Calculations on 10H-silicon carbide (No. 156) (+1% [0001] uniaxial strain) with SevenNet-0 (machine-learned potential) yield a strain energy of 1.263 meV per atom and an axial stress under uniaxial loading (tensile positive) of 3.844 GPa.